Within r²SCAN+rVV10, Fe$_{3}$Ir$_{8}$ in #12 is found to have a max. atomic moment of 3.14 Bohr magnetons, a μ_0M_s of 0.25 T, an unsigned degree of spin polarisation at E$_{F}$ of 10 % and an energy by which FM order is favored over the best competing order of -34 meV per magnetic atom.
Within r²SCAN, a (110) slab of Ta$_{2}$NbRe in #225 is found to have a surface energy γ of 2.8 J m⁻².